crystal, symmetry, case, theory, remark, result
"thermal ALD of Mo₃Si on Si-terminated Mo₃Si(110) using MoF₆, Si₂Cl₆ and H₂ in sequence", -, "doses: 10 Pa for 2 s then 100 Pa for 10 s then 100 Pa for 10 s, with 5 s purges", a mean-field microkinetic model on optB88-vdW//rev-vdW-DF2 (worse than guessing on published processes), "this model missed its lab check; saturation is unsure, as dense layers rebuild the surface; no growth of Mo3Si; that may be false, as this functional puts deposition too far uphill; not yet steady", net Mo growth per cycle (100 °C) 0.00 atoms/nm²; net Si growth per cycle (100 °C) -0.014 atoms/nm²
a-In–Ga–Zn–O with cation ratio In:Ga:Zn = 1:3:2, -, "In atom (bonded to 5 O; 3.95 Å from the defect) at interstitial H (charge +1; as a hydroxyl; nearest metals Zn at 2.5 Å, In at 2.7 Å, Zn at 2.8 Å, Ga at 3.0 Å and Zn at 3.0 Å)", r2SCAN, "such values missed their lab check, which had only other elements; a learned potential made the glass", quadrupole coupling C_Q of ¹¹⁵In 414 MHz; field-gradient asymmetry η 0.13
anatase TiO2 with 1 Ca for Ti and 2 interstitial H in 8 formula units, -, "lowest arrangement found, stress-free, space group P1, the ideal anatase cell's axes a ≤ b", LDA, not checked against measurements, lattice constant a 3.679 Å; lattice constant b 3.756 Å; lattice constant c 10.174 Å; volume per formula unit 35.15 Å³; largest deviation of a cell angle from 90° 0.6 degrees
a-In–Ga–Zn–O with cation ratio In:Ga:Zn = 1:4:1, -, "Zn atom (bonded to 4 O and 1 H; to 4 O without the defect; 1.77 Å from the defect) at an O vacancy holding two H (charge 0; as two H on metals; the missing O was bonded to 3 Ga; nearest metals Ga at 1.8 Å, Ga at 2.0 Å, Ga at 2.4 Å, Ga at 2.8 Å and Zn at 3.2 Å)", r2SCAN, not checked against measurements; a learned potential made the glass; with the core hole its sign may differ, initial-state Zn 1s binding-energy shift (relative to its element's mean in the defect-free film) 0.19 eV; initial-state Zn 1s binding-energy shift (relative to the same atom without the defect) -0.03 eV
metathesis reaction MoOCl₃ + BH₃ → MoH(O)Cl₂ + BH₂Cl in the gas phase, -, -, transition-state theory with Eckart tunneling on ωB97M-V//ωB97X-D3(BJ), "not checked against measurements; in ωB97M-V at 300 °C it's limited by collisions, so only an upper bound; overstated, as the saddle lies below the reactants", "log10 of the rate constant in cm³ molecule⁻¹ s⁻¹ (100 °C, high-pressure limit) -9.2; log10 of the rate constant in cm³ molecule⁻¹ s⁻¹ (200 °C, high-pressure limit) -9.2; log10 of the rate constant in cm³ molecule⁻¹ s⁻¹ (300 °C, high-pressure limit) -9.4; log10 of the rate constant in cm³ molecule⁻¹ s⁻¹ (400 °C, high-pressure limit) -9.9"
CH₃CHNCH₃ on Al-terminated θ-CuAl₂(001), -, -, detailed balance with unit sticking on optB88-vdW//rev-vdW-DF2, the same calculation in rev-vdW-DF2 missed its lab check on binding energies, log10 of the desorption rate constant in s⁻¹ (200 °C) -4.8; log10 of the desorption rate constant in s⁻¹ (300 °C) -0.8; log10 of the desorption rate constant in s⁻¹ (400 °C) 2.0
gaseous MoF3, -, name: molybdenum trifluoride, ωB97X-D3(BJ), -, Hirshfeld charge on the Mo atom 0.81 e; Hirshfeld charge on each F atom -0.27 e; Hirshfeld spin population on the Mo atom 2.74; Hirshfeld spin population on each F atom 0.09
bare hexagonal La2O3(0001), -, "surface O atom (bonded to 2 La, and to Hf of the adsorbate; 1.1 Å above the adsorbate-free surface's top heavy atom) beside the adsorbed product of the step Hf(NMe2)4 → Hf(NMe2)3* + NMe2*, coverage 0.83 per nm²", r2SCAN ΔSCF on r2SCAN+rVV10 geometries, "its lab check passed, but had no case like this; the substrate's O line converged slowly; the product may have lower forms", initial-state part of the O 1s shift (relative to the substrate's own line) -0.06 eV
cleavage of the NbF₄(AsH₃)–F bond in gas-phase NbF₅(AsH₃), -, -, PBE0-D3(BJ)//ωB97X-D3(BJ), not checked against measurements, bond dissociation energy at 0 K 5.19 eV
V_O with 2 added H near the a-Al₂O₃/a-InGaZn₄O₇ interface, -, "5.2 Å deep in a-Al₂O₃, measured from interface 1", HISS, one site in one model; one charge is only metastable; includes a wider rearrangement of the stack; the same calculation in HSE06 missed its lab check, transition level above valence band of amorphous InGaZn4O7 (+2/+1) 7.36 eV; transition level above valence band of amorphous InGaZn4O7 (+2/0) 4.07 eV
beta-gallium sesquioxide, C2/m, "point defect Liᵢ, defects of charge +1 at 1×10²⁰ cm⁻³, no scattering by free electrons or holes, mean over crystal directions", PBEsol (partly with r2SCAN force constants) + T-matrix and Boltzmann transport, "the same calculation in r2SCAN missed its lab check on dopants that give free carriers; the defect's scattering is probably a little low; probably a little high, from the phonon mesh", reduction of the lattice thermal conductivity at 300 K 13 %; added thermal resistivity at 300 K 8.8 m K/kW
fluorinated α-Al₂O₃(0001) with 15.3 F/nm², -, "reaction Al(HCOO)3* → Al vacancy + Al(HCOO)3(g) at a top Al atom (originally bonded to 3 O and 3 F), surface area of 1.37 nm² per cell", rev-vdW-DF2//r2SCAN+rVV10, not checked against measurements, desorption energy of the etch product 2.57 eV